CdGa₂SnAs₄ [I4̄2m] by HSE06 → calculated smallest direct gap 0.567 eV
tetragonal scheelite lutetium orthoniobate, +1.6% biaxial strain in the (001) plane by PBEsol → calculated smallest direct gap 3.835 eV
Sn₂ZnO₃ [P2₁/m] by r²SCAN+rVV10 → hole mass (harmonic mean over directions) 0.760 m_e
Ga₅N₄P [I4̄m2] by SG4 → volume 12.8 Å³/atom
Sn₂HfPbO₆ [P4mm] by mBJ (remark: doubtful) → hole mass (harmonic mean over directions) 0.866 m_e
Ga2AlB2As5 [P1] by LDA → calculated band gap 0.42 eV
zinc-blende MgSe [F-43m] by HSE06 → calculated band gap 3.65 eV [lab value: band gap 4.05 eV (zinc blende, 300 K)]
Hg2Zn4SSe5 [Cm] by r2SCAN → volume 24.3 Å³/atom
ScVNO [P4/mmm] by HSE06 → magnetic moment 0.00 μB/atom
NbCo3 [Fm-3m], on the lattice of NbCu3 by r2SCAN → bulk modulus 168 GPa
Sn₂Cd₂SeTe₃ [C2/m] by PET-MAD-S 1.6 (machine-learned potential) → formation energy -0.39 eV/atom
rhombohedral perovskite lanthanum aluminum oxide by LAK → calculated band gap 4.72 eV [lab value: band gap 5.6 eV (perovskite)]
W3TiC2Ge2 [P3m1] by HSE06 (remark: without LO-TO splitting) → highest zone-center phonon 677 cm-1
Sn₄ZnTe₅ [R3̄m] by PET-OMat-S (machine-learned potential) (remark: without LO-TO splitting) → highest zone-center phonon 134 cm-1
ScAgHfS₄ [Imma], -2% uniaxial strain along [010] by HSE06 → lattice constant a 7.534 Å, lattice constant b 7.454 Å, lattice constant c 10.86 Å, density 5.006 g/cm³, mean distance to the nearest neighbour 2.518 Å, shortest distance from Hf to its first shell of neighbours 2.528 Å
ScBN₂ [Pmma] by LDA (remark: doubtful: the gap is so narrow that the bands may be inverted) → electron effective mass 0.30 m_e